DFT results

[DFT (r2SCAN)] Co3RuNb2 (space group No. 194), Ir_Ru defect, 1 in every 6 substituted: density of electronic states g(E) within roughly 0.4 eV on either side of the Fermi level = 1.132 states/eV per atom, near-EF spin polarization = -12.69 %, total magnetic moment per cell = 28.05 μB, maximum site-projected spin moment = 1.635 μB
[BEEF-vdW] CoZr6As2 (space group No. 157), V_As^× defect, 27-atom simulation cell: density of electronic states g(E) within roughly 0.4 eV on either side of the Fermi level = 1.006 states/eV per atom
[hybrid DFT (HSE06)] SnIn2YSe4 (space group No. 10), Sn_In^× defect (site 1 of 2), 32-atom simulation cell: density of electronic states g(E) within roughly 0.4 eV on either side of the Fermi level = 0.216 states/eV per atom
[DFT (PBEsol)] Ru2MoZr3Si3 (space group No. 8), Hf_Zr defect (site 1 of 2), 1 in every 9 substituted: density of electronic states g(E) within roughly 0.4 eV on either side of the Fermi level = 0.384 states/eV per atom
[hybrid DFT (HSE06)] Ti6PtNiSi8 (space group Pm), neutral Pt-on-Si antisite (site 4 of 8), 32-atom cell: density of electronic states g(E) within roughly 0.4 eV on either side of the Fermi level = 0.437 states/eV per atom
[DFT (PBEsol)] α-ThSi2-type lanthanum digermanide: density of electronic states g(E) within roughly 0.4 eV on either side of the Fermi level = 0.457 states/eV per atom
[OFR2] C15 Cr2Nb (space group No. 227): density of electronic states g(E) within roughly 0.4 eV on either side of the Fermi level = 1.102 states/eV per atom
[r2SCAN+SOC] Zr3YN4 (space group No. 221): density of electronic states g(E) within roughly 0.4 eV on either side of the Fermi level = 0.287 states/eV per atom
[HISS] NiRh2Ta (space group No. 123), Rh_Ni^× defect, 32-atom simulation cell: density of electronic states g(E) within roughly 0.4 eV on either side of the Fermi level = 0.475 states/eV per atom
[HSEsol] GaZr4PN2 (space group No. 187), O_N defect, 1 in every 8 substituted: density of electronic states g(E) within roughly 0.4 eV on either side of the Fermi level = 0.262 states/eV per atom
[hybrid DFT (HSE06)] Sn3Ge4 (space group No. 2), Sn_i^× defect, 28-atom simulation cell: density of electronic states g(E) within roughly 0.4 eV on either side of the Fermi level = 0.073 states/eV per atom
[hybrid DFT (HSE06)] Y2ScTe2 (space group P4/mbm), Ti substituting for Y, 1 in 12: density of electronic states g(E) within roughly 0.4 eV on either side of the Fermi level = 0.662 states/eV per atom
[DFT (r2SCAN)] Cu2YMg (space group No. 225), Pd_Cu defect, 6.25% Pd doping: density of electronic states g(E) within roughly 0.4 eV on either side of the Fermi level = 0.613 states/eV per atom
[r2SCAN+SOC] RuMoNb6 (space group No. 200), Ta_Nb defect, 1 in every 24 substituted: density of electronic states g(E) within roughly 0.4 eV on either side of the Fermi level = 0.940 states/eV per atom
[hybrid DFT (HSE06)] Pd7Y (space group No. 225), H_i^× defect, 32-atom simulation cell (remark: doubtful): density of electronic states g(E) within roughly 0.4 eV on either side of the Fermi level = 0.695 states/eV per atom
[DFT-LDA] Ga5PtCa (space group No. 123), Cd_Ga defect (12-fold site), 1 in every 20 substituted: density of electronic states g(E) within roughly 0.4 eV on either side of the Fermi level = 0.309 states/eV per atom
[r2SCAN+rVV10] Ta3Ti3C4Si2 (space group No. 164): density of electronic states g(E) within roughly 0.4 eV on either side of the Fermi level = 0.328 states/eV per atom
[DFT (r2SCAN)] Co2Si-type SnPd2, Li_Sn defect, 1 in every 8 substituted: density of electronic states g(E) within roughly 0.4 eV on either side of the Fermi level = 0.298 states/eV per atom
[DFT (PBEsol)] AuMn4C2As (space group No. 187), V_Mn^× defect (site 2 of 2), 32-atom simulation cell: density of electronic states g(E) within roughly 0.4 eV on either side of the Fermi level = 0.614 states/eV per atom, near-EF spin polarization = -14.16 %, total magnetic moment per cell = 28.95 μB, maximum site-projected spin moment = 2.218 μB
[BLYP] hexagonal pentatitanium trisilicide, Au_Ti defect (15-fold site), 1 in every 20 substituted: density of electronic states g(E) within roughly 0.4 eV on either side of the Fermi level = 0.753 states/eV per atom
[DFT (r2SCAN)] Zn2Au2Ti (space group No. 63), Ti_Au^× defect (next to 2 Au, 2 Ti and 8 Zn), 30-atom simulation cell: density of electronic states g(E) within roughly 0.4 eV on either side of the Fermi level = 0.551 states/eV per atom
[DFT (PBEsol)] AlCu3Pt4 (space group No. 12), Co_Pt defect, 1 in every 16 substituted: density of electronic states g(E) within roughly 0.4 eV on either side of the Fermi level = 0.544 states/eV per atom, near-EF spin polarization = -20.48 %, total magnetic moment per cell = 1.602 μB, maximum site-projected spin moment = 1.498 μB
[DFT (PBEsol)] mitrofanovite Pt3Te4, Lu_Pt defect (next to 6 Te), 1 in every 21 substituted: density of electronic states g(E) within roughly 0.4 eV on either side of the Fermi level = 0.367 states/eV per atom
[rev-vdW-DF2] SnWS3Se (space group No. 44): density of electronic states g(E) within roughly 0.4 eV on either side of the Fermi level = 0.394 states/eV per atom
[DFT (PBEsol)] Sn2Fe3Ge (space group No. 191), In_Ge defect, 1 in every 6 substituted (remark: not the ground state): density of electronic states g(E) within roughly 0.4 eV on either side of the Fermi level = 0.859 states/eV per atom, near-EF spin polarization = -45.76 %, maximum site-projected spin moment = 1.840 μB
[hybrid DFT (HSE06)] SnNi8La3 (space group No. 8), V_Ni^× defect (site 4 of 4), 36-atom simulation cell: density of electronic states g(E) within roughly 0.4 eV on either side of the Fermi level = 0.506 states/eV per atom
[hybrid DFT (HSE06)] AuMoZr2 (space group No. 123), V_Mo^× defect, 32-atom simulation cell: density of electronic states g(E) within roughly 0.4 eV on either side of the Fermi level = 0.619 states/eV per atom
[DFT (PBEsol)] PtCu3 (space group Pm-3m), Pb substituting for Cu, 1 in 24: density of electronic states g(E) within roughly 0.4 eV on either side of the Fermi level = 0.353 states/eV per atom
[DFT (r2SCAN)] In2ZnLa3 (space group No. 164): density of electronic states g(E) within roughly 0.4 eV on either side of the Fermi level = 0.799 states/eV per atom
[HSE12s] AgPtSc (space group No. 129), V_Sc^× defect, 24-atom simulation cell: density of electronic states g(E) within roughly 0.4 eV on either side of the Fermi level = 0.395 states/eV per atom
[DFT (r2SCAN)] Zr4C2O (space group No. 2), B_C defect, 1 in every 10 substituted: density of electronic states g(E) within roughly 0.4 eV on either side of the Fermi level = 0.309 states/eV per atom
[DFT (r2SCAN)] Pt4TiS3Se7 (space group No. 156), P_S defect (site 1 of 3), 1 in every 9 substituted: density of electronic states g(E) within roughly 0.4 eV on either side of the Fermi level = 0.195 states/eV per atom